formula  symmetry  case  theory  remark  result
Ag₂UO₄  Cmmm  -  r2SCAN+D3(BJ)  doubtful  harmonic mean of the directional hole effective masses 1.528 m_0
tetragonal scheelite lutetium niobate  -  +2.4% (001) biaxial strain, out-of-plane dimension fixed  PBEsol  doubtful  harmonic mean of the directional hole effective masses 2.075 m_0
Li₂CuAsS₄  I4̄2m  -  r2SCAN  -  harmonic mean of the directional hole effective masses 1.228 m_0
In2Ga3P5  Imm2  +1.6% biaxial strain in the (100) plane, other dimensions held  PBEsol  -  harmonic mean of the directional hole effective masses 0.170 m_0; E(ε) − E(0) 6.401 meV per atom; mean in-plane stress (negative in compression) 2.802 GPa
SiCl₄ (silicon tetrachloride)  I4̄3m  at a pressure of 1 GPa  PBEsol+D3(BJ)  -  harmonic mean of the directional hole effective masses 1.904 m_0
Pb₆SiS₈  F4̄3m  -  r2SCAN  -  harmonic mean of the directional hole effective masses 1.139 m_0
CdAl₂O₄ (cadmium aluminate)  P2₁/m  +1% equibiaxial strain in (001)  r2SCAN  doubtful  harmonic mean of the directional hole effective masses 0.991 m_0
C₁₀H₈ (naphthalene)  P2₁/c  at a pressure of 0.5 GPa  rVV10  -  harmonic mean of the directional hole effective masses 2.256 m_0
Ga₂TeSe₄  I4/m  uniaxial strain ε = +1% along [001]  SCAN+rVV10  -  harmonic mean of the directional hole effective masses 0.985 m_0; E(ε) − E(0) 0.733 meV per atom; tension-positive uniaxial stress 0.834 GPa
Li5PO5  C2/m  -  PBEsol  doubtful  harmonic mean of the directional hole effective masses 1.843 m_0
C10H10Br2N2  P-1  at 2 GPa  EV93  doubtful  harmonic mean of the directional hole effective masses 3.037 m_0
C10H10Br2O2  Cc  -  r2SCAN+D3(BJ)  -  harmonic mean of the directional hole effective masses 3.057 m_0
C4H6N4O3S2  P-1  -0.5% biaxial strain in the (100) plane  rVV10  doubtful  harmonic mean of the directional hole effective masses 5.454 m_0
SiO₂ (silica)  P6₂22  uniaxially strained by +1.6% along [0001], zero transverse strain  r2SCAN  doubtful  harmonic mean of the directional hole effective masses 2.591 m_0
AlInTe₃  R3m  -  TASK  -  harmonic mean of the directional hole effective masses 0.423 m_0
C₁₈H₄F₄N₄S₄  P1̄  -  r2SCAN+D3(BJ)  -  harmonic mean of the directional hole effective masses 2.936 m_0